DFT results

According to r²SCAN, Nb2OsH2 (I4/mmm) has a magnetic moment per atom of 0.00 Bohr magnetons per atom.

At the r²SCAN level, orthorhombic Nb1 Ta1 (Cmmm) shows a magnetic moment per atom of 0.00 Bohr magnetons per atom.

At the HSE06 level, rock-salt BaO (Fm-3m) shows a magnetic moment per atom of 0.00 Bohr magnetons per atom.

According to r²SCAN, cubic Ir1 O1 Sc6 Zn1 (F-43m) has a magnetic moment per atom of 0.10 Bohr magnetons per atom.

According to r²SCAN, orthorhombic Ag4 S1 Te5 (Pmmn) has a magnetic moment per atom of 0.00 Bohr magnetons per atom.

At the r²SCAN level, tetragonal Ag2 Be1 Se4 Sn1 (I-42m) shows a magnetic moment per atom of 0.00 Bohr magnetons per atom.

According to r2SCANh, tetragonal Be2 Ge1 Sb4 Sn1 (I-4) has a magnetic moment per atom of 0.00 Bohr magnetons per atom.

According to r²SCAN, cubic La3 Mg1 O1 (Pm-3m) has a magnetic moment per atom of 0.00 Bohr magnetons per atom.

At the r²SCAN level, cubic Ni1 Sr8 (Fm-3m) shows a magnetic moment per atom of 0.11 Bohr magnetons per atom.

According to r²SCAN, tetragonal Cs1 Pb12 (I4/mmm) has a magnetic moment per atom of 0.00 Bohr magnetons per atom.

According to HSE06, orthorhombic Au1 Li3 S2 (Ibam) has a magnetic moment per atom of 0.00 Bohr magnetons per atom.

According to r²SCAN, Y3ScO (Pm-3m) has a magnetic moment per atom of 0.00 Bohr magnetons per atom.

At the r²SCAN level, monoclinic F8 In2 Zn3 (C2/m) shows a magnetic moment per atom of 0.00 Bohr magnetons per atom.

According to r²SCAN, rhombohedral In3 Pd4 (R-3) has a magnetic moment per atom of 0.00 Bohr magnetons per atom.

According to r2SCAN+U, monoclinic As2 Fe2 H2 Hg1 O10 (P2$_1$/c) has a magnetic moment per atom of 0.00 Bohr magnetons per atom.

At the r2SCAN+U level, TiTaO4 (I41md) shows a magnetic moment per atom of 0.00 Bohr magnetons per atom.